Computed values

| Formula | Case | Theory | Remark | Infrared intensity (per cell, field normal to the surface) [km/mol] |
|---|---|---|---|---|
| Si(111) slab with a single H atom adsorbed on every top-layer atom | band of the rock of CH2 bonded to C and N (mixed with the rock of CH3 bonded to C; 3 modes per cell) at the reacting site after the step Si-H* + Hf(NEtMe)4 → Si-Hf(NEtMe)3* + HNEtMe, 1.2 nm² supercell | rev-vdW-DF2 | not checked against measurements; the product may have lower forms | 0.2 |
| α-cristobalite SiO2(101) surface with 4.9 single silanol groups per nm² | band of the O-H stretch of weakly hydrogen-bonded OH bonded to Si (the higher in wavenumber of 2 such; one mode per cell) at the reacting site before the step Hf-O-H* + ZrCl4 → Hf-O-ZrCl3* + HCl (earlier: HfCl4 binds at O-H and loses Cl as HCl, then H2O replaces the grafted group's Cl with OH, releasing HCl (three times)), 1.6 nm² supercell | DFT-PBEsol | not checked against measurements | 12 |